Calculated properties

Formula	System	Functional	Remark	Voronoi spin population of the atom [electrons]
m-HfO₂	calcium atom occupying a hafnium lattice site complexed with a tungsten atom occupying a hafnium lattice site (CaHf–WHf), charge +1, spin 1/2, about C1 symmetry, nucleus: W with 7 O at 1.81 to 2.30 Å, part of the defect, 3.76 Å from the atom with the most spin	r²SCAN on HSE06 geometries	this charge is never the stable one	-0.001